Simulation summary

At the the Bethe-Salpeter equation (on r2SCAN's bands) level, GaAl(PO4)2 (C2, #5) shows a binding energy of the lowest singlet exciton by the Bethe-Salpeter equation of 1.313 eV, a height of the lowest singlet exciton above the lowest triplet of 308.4 meV, a best-polarised oscillator strength of the first bright exciton of 1.24 per nm³, a total oscillator strength of the first bright exciton of 0.41 per nm³, a separation of the lowest singlet from the first that isn't dark of 0.000 meV and a height of the first bright exciton above the lowest singlet of 375 meV. According to the Bethe-Salpeter equation (on r2SCAN's bands), strontium dioxide (SrO2) (I4/mmm, #139) has a binding energy of the lowest singlet exciton by the Bethe-Salpeter equation of 1.811 eV, a height of the lowest singlet exciton above the lowest triplet of 1106.9 meV, a best-polarised oscillator strength of the first bright exciton of 0.2 per nm³, a total oscillator strength of the first bright exciton of 0.12 per nm³, a separation of the lowest singlet from the first that isn't dark of 0.000 meV and a height of the first bright exciton above the lowest singlet of 0.000 meV. At the the Bethe-Salpeter equation (on r2SCAN's bands) level, C6ON4 (P21/c) shows a binding energy of the lowest singlet exciton by the Bethe-Salpeter equation of 2.408 eV, a height of the lowest singlet exciton above the lowest triplet of 1159.5 meV, a separation of the lowest singlet from the first that isn't dark of 0.000 meV and a height of the first bright exciton above the lowest singlet of 243 meV. At the the Bethe-Salpeter equation (on r2SCAN's bands) level, SrSnGeO5 (P-1, #2) (gap: G0W0) shows a binding energy of the lowest singlet exciton by the Bethe-Salpeter equation of 0.421 eV, a height of the first bright exciton above the lowest singlet of 321 meV, a separation of the lowest singlet from the first that isn't dark of 321 meV and a height of the lowest singlet exciton above the lowest triplet of 112.3 meV. At the the Bethe-Salpeter equation (on r2SCAN's bands) level, Sm(OH)2Br (P21/m) shows a binding energy of the lowest singlet exciton by the Bethe-Salpeter equation of 0.542 eV, a height of the lowest singlet exciton above the lowest triplet of 66.7 meV and a separation of the lowest singlet from the first that isn't dark of 366 meV. According to the Bethe-Salpeter equation (on r2SCAN's bands), shortite Na2Ca2(CO3)3 has a binding energy of the lowest singlet exciton by the Bethe-Salpeter equation of 2.632 eV, a height of the lowest singlet exciton above the lowest triplet of 286.7 meV, a separation of the lowest singlet from the first that isn't dark of 1378 meV and a height of the first bright exciton above the lowest singlet of 1737 meV. According to the Bethe-Salpeter equation (on r2SCAN's bands), NaSi2N3 (Cmc21, #36) (gap: HSE06) has a binding energy of the lowest singlet exciton by the Bethe-Salpeter equation of 0.367 eV and a separation of the lowest singlet from the first that isn't dark of 0.000 meV. At the the Bethe-Salpeter equation (on r2SCAN's bands) level, CsBeF3 (Pnma) shows a binding energy of the lowest singlet exciton by the Bethe-Salpeter equation of 1.631 eV, a height of the lowest singlet exciton above the lowest triplet of 161.5 meV, a best-polarised oscillator strength of the first bright exciton of 1.8 per nm³, a total oscillator strength of the first bright exciton of 0.61 per nm³, a separation of the lowest singlet from the first that isn't dark of 0.000 meV and a height of the first bright exciton above the lowest singlet of 0.000 meV. At the the Bethe-Salpeter equation (on r2SCAN's bands) level, Zn3Ti2O7 (Cmc21, #36) shows a binding energy of the lowest singlet exciton by the Bethe-Salpeter equation of 0.453 eV, a height of the lowest singlet exciton above the lowest triplet of 101.7 meV, a best-polarised oscillator strength of the first bright exciton of 0.4 per nm³, a total oscillator strength of the first bright exciton of 0.14 per nm³, a separation of the lowest singlet from the first that isn't dark of 0.000 meV and a height of the first bright exciton above the lowest singlet of 17 meV. According to the Bethe-Salpeter equation (on r2SCAN's bands), Sr2TaN3 (C2/c, #15) has a binding energy of the lowest singlet exciton by the Bethe-Salpeter equation of 0.436 eV, a height of the lowest singlet exciton above the lowest triplet of 53.0 meV, a best-polarised oscillator strength of the first bright exciton of 3.8 per nm³, a total oscillator strength of the first bright exciton of 1.28 per nm³, a separation of the lowest singlet from the first that isn't dark of 62 meV and a separation of the first bright exciton from the lowest singlet of 62 meV. At the the Bethe-Salpeter equation (on r2SCAN's bands) level, SrUO2(SeO3)2 (P-1, #2) shows a binding energy of the lowest singlet exciton by the Bethe-Salpeter equation of 1.675 eV, a height of the lowest singlet exciton above the lowest triplet of 928.8 meV and a separation of the lowest singlet from the first that isn't dark of 603 meV. At the the Bethe-Salpeter equation (on r2SCAN's bands) level, double perovskite Cs2NaHoCl6 shows a binding energy of the lowest singlet exciton by the Bethe-Salpeter equation of 1.784 eV, a height of the lowest singlet exciton above the lowest triplet of 207.6 meV, a best-polarised oscillator strength of the first bright exciton of 2.9 per nm³, a total oscillator strength of the first bright exciton of 2.85 per nm³, a separation of the lowest singlet from the first that isn't dark of 387 meV and a height of the first bright exciton above the lowest singlet of 387 meV. According to the Bethe-Salpeter equation (on r2SCAN's bands), GaAl2N3 (Cmc21) has a binding energy of the lowest singlet exciton by the Bethe-Salpeter equation of 0.170 eV, a height of the first bright exciton above the lowest singlet of 0.000 meV, a separation of the lowest singlet from the first that isn't dark of 0.000 meV, a total oscillator strength of the first bright exciton of 0.42 per nm³ and a best-polarised oscillator strength of the first bright exciton of 1.3 per nm³. According to the Bethe-Salpeter equation (on r2SCAN's bands), Rb2U3O8(TeO3)2 (P-1, #2) has a binding energy of the lowest singlet exciton by the Bethe-Salpeter equation of 1.545 eV, a height of the lowest singlet exciton above the lowest triplet of 843.8 meV, a best-polarised oscillator strength of the first bright exciton of 0.311 per nm³, a total oscillator strength of the first bright exciton of 0.10 per nm³, a separation of the lowest singlet from the first that isn't dark of 153 meV and a height of the first bright exciton above the lowest singlet of 304 meV. At the the Bethe-Salpeter equation (on r2SCAN's bands) level, CaAg2O4 (I41/a, #88) shows a binding energy of the lowest singlet exciton by the Bethe-Salpeter equation of 0.482 eV, a height of the lowest singlet exciton above the lowest triplet of 287.2 meV, a best-polarised oscillator strength of the first bright exciton of 0.3 per nm³, a total oscillator strength of the first bright exciton of 0.18 per nm³, a separation of the lowest singlet from the first that isn't dark of 317 meV and a height of the first bright exciton above the lowest singlet of 317 meV. At the the Bethe-Salpeter equation (on r2SCAN's bands) level, Zn3Zr2O7 (Cmc21, #36) shows a binding energy of the lowest singlet exciton by the Bethe-Salpeter equation of 0.215 eV, a height of the lowest singlet exciton above the lowest triplet of 14.9 meV, a separation of the lowest singlet from the first that isn't dark of 0.000 meV and a height of the first bright exciton above the lowest singlet of 205 meV. According to the Bethe-Salpeter equation (on r2SCAN's bands), Sr2PO3N (Pnma, #62) has a binding energy of the lowest singlet exciton by the Bethe-Salpeter equation of 0.519 eV and a separation of the lowest singlet from the first that isn't dark of 59 meV. At the the Bethe-Salpeter equation (on r2SCAN's bands) level, NaNdBr4 (P-1, #2) (gap: G0W0) shows a binding energy of the lowest singlet exciton by the Bethe-Salpeter equation of 0.985 eV, a height of the first bright exciton above the lowest singlet of 126 meV, a separation of the lowest singlet from the first that isn't dark of 68 meV, a total oscillator strength of the first bright exciton of 0.20 per nm³, a best-polarised oscillator strength of the first bright exciton of 0.6 per nm³ and a height of the lowest singlet exciton above the lowest triplet of 183.8 meV. According to the Bethe-Salpeter equation (on r2SCAN's bands), Mg4Ta6O19 (I23) has a binding energy of the lowest singlet exciton by the Bethe-Salpeter equation of 0.667 eV, a height of the lowest singlet exciton above the lowest triplet of 30.6 meV, a best-polarised oscillator strength of the first bright exciton of 2.3 per nm³, a total oscillator strength of the first bright exciton of 2.26 per nm³, a separation of the lowest singlet from the first that isn't dark of 104 meV and a height of the first bright exciton above the lowest singlet of 104 meV. At the the Bethe-Salpeter equation (on r2SCAN's bands) level, Ba2Ta2O7 (Cmcm) shows a binding energy of the lowest singlet exciton by the Bethe-Salpeter equation of 0.462 eV, a height of the lowest singlet exciton above the lowest triplet of 27.6 meV, a best-polarised oscillator strength of the first bright exciton of 2.1 per nm³, a total oscillator strength of the first bright exciton of 0.69 per nm³, a separation of the lowest singlet from the first that isn't dark of 231 meV and a height of the first bright exciton above the lowest singlet of 394 meV.